Computed values

Q: What does r2SCAN+rVV10 give for C14H9N3O3 (space group P21)?
A: The energy of formation is -0.04 eV/atom.

Task: estimate the r2SCAN+U result for triclinic Li$_{3}$NiAl$_{2}$O$_{6}$ (space group P$\bar{1}$).
Answer: energy of formation -2.53 eV/atom

Q: What does r2SCAN+rVV10 give for C6H9IO4 (space group P212121)?
A: The energy of formation is -0.41 eV/atom.

Q: What does DFT (r2SCAN) give for K3TlSc2O6 (space group C2/m)?
A: The energy of formation is -2.38 eV/atom.

Q: What does DFT (r2SCAN) give for MnNi5P (space group P4/mmm)?
A: The energy of formation is -0.34 eV/atom.

Q: What does DFT (r2SCAN) give for trigonal SrCrTcO$_{6}$ (space group P312)?
A: The energy of formation is -2.18 eV/atom.

Q: What does DFT (r2SCAN) give for tetragonal CaY$_{4}$Se$_{5}$ (space group I4/m)?
A: The energy of formation is -2.06 eV/atom.

Task: estimate the DFT (r2SCAN) result for hexagonal LaMgTl (space group P$\bar{6}$2m).
Answer: energy of formation -0.48 eV/atom

Task: estimate the DFT (r2SCAN) result for tetragonal CaNi$_{4}$Sn$_{2}$ (space group I4/mcm).
Answer: energy of formation -0.32 eV/atom

Q: What does DFT (r2SCAN) give for half-Heusler LiInSi?
A: The energy of formation is -0.21 eV/atom.

Q: What does DFT (r2SCAN) give for rhombohedral Rb$_{2}$SrZn$_{3}$F$_{12}$ (space group R$\bar{3}$m)?
A: The energy of formation is -2.70 eV/atom.

Task: estimate the DFT (r2SCAN) result for Mg2Rh2Al (space group P4/mbm).
Answer: energy of formation -0.65 eV/atom

Q: What does DFT (r2SCAN) give for cubic Cu$_{6}$CoGeS$_{8}$ (space group F$\bar{4}$3m)?
A: The energy of formation is -0.38 eV/atom.

Task: estimate the DFT (r2SCAN) result for hexagonal V$_{2}$Ni$_{12}$P$_{7}$ (space group P$\bar{6}$).
Answer: energy of formation -0.59 eV/atom

Task: estimate the DFT (r2SCAN) result for orthorhombic Sc$_{2}$NiPt$_{2}$ (space group Immm).
Answer: energy of formation -0.96 eV/atom

Q: What does DFT (r2SCAN) give for orthorhombic Y$_{4}$RhSn$_{8}$ (space group Pmm2)?
A: The energy of formation is -0.65 eV/atom.

Q: What does DFT (r2SCAN) give for monoclinic Sc$_{3}$Mg$_{7}$ (space group C2/m)?
A: The energy of formation is -0.03 eV/atom.

Task: estimate the DFT (r2SCAN) result for orthorhombic Sr$_{6}$Au$_{5}$Sb (space group Immm).
Answer: energy of formation -0.84 eV/atom

Task: estimate the DFT (r2SCAN) result for tetragonal Y$_{6}$AgAl (space group I4/mmm).
Answer: energy of formation -0.16 eV/atom

Q: What does DFT (r2SCAN) give for Au6In2Ga (space group P-3m1)?
A: The energy of formation is -0.10 eV/atom.

Q: What does DFT (r2SCAN) give for Hf3WAl8 (space group R3m)?
A: The energy of formation is -0.34 eV/atom.

Task: estimate the DFT (r2SCAN) result for tetragonal Sr$_{2}$AgIn$_{3}$Al$_{4}$ (space group P$\bar{4}$m2).
Answer: energy of formation -0.31 eV/atom

Task: estimate the DFT (r2SCAN) result for orthorhombic Y$_{3}$O$_{2}$F$_{5}$ (space group Pnma).
Answer: energy of formation -4.33 eV/atom

Q: What does DFT (r2SCAN) give for SrRhRuO6 (space group P312)?
A: The energy of formation is -1.50 eV/atom.

Q: What does r2SCAN+rVV10 give for tetragonal Sr$_{2}$ScAg$_{3}$Sb$_{4}$ (space group P$\bar{4}$m2)?
A: The energy of formation is -0.61 eV/atom.

Task: estimate the DFT (r2SCAN) result for rhombohedral BaSr$_{3}$Al$_{8}$ (space group R3m).
Answer: energy of formation -0.26 eV/atom

Q: What does r2SCAN+rVV10 give for trigonal Fr$_{6}$OTe$_{2}$ (space group P$\bar{3}$m1)?
A: The energy of formation is -1.20 eV/atom.

Task: estimate the DFT (r2SCAN) result for tetragonal Sr$_{2}$AgSn$_{8}$ (space group P4/mmm).
Answer: energy of formation -0.20 eV/atom

Q: What does DFT (r2SCAN) give for hexagonal Mg$_{7}$Sn (space group P$\bar{6}$m2)?
A: The energy of formation is -0.04 eV/atom.

Task: estimate the DFT (r2SCAN) result for orthorhombic Rb$_{3}$InH$_{6}$ (space group Cmc2$_{1}$).
Answer: energy of formation -0.14 eV/atom

Task: estimate the DFT (r2SCAN) result for tetragonal YSc$_{2}$Ag (space group P4mm).
Answer: energy of formation -0.10 eV/atom

Task: estimate the DFT (r2SCAN) result for Ir2MoIn (space group P4/mmm).
Answer: energy of formation -0.25 eV/atom